Calculated properties

formula; symmetry; functional; result
HfTi2O6; C2/m; r2SCAN; formation enthalpy -3.44 eV per atom
Y2CdS4 thiospinel; -; an optimally tuned hybrid (PBE-based, with a spin-orbit correction); calculated E_g^dir − E_g (optimally tuned hybrid) 0.00 eV